PdRh2S4 (I41/amd)
functional: GGA-PBEsol
DOS within ~0.4 eV of EF: 0.577 states/eV per atom